Q: What does r²SCAN give for the V_Nb⁰ defect (site 2 of 5) in tetragonal MnWNb₁₄ in #123 (32-atom supercell, referenced to the pure elements)?
A: The E_form is 2.29 eV.

Task: estimate the PBEsol result for a neutral vanadium antisite on the Fe site in cubic AuFe₄V in #216 (24-atom supercell, referenced to the pure elements) (remark: doubtful).
Answer: E_form -0.02 eV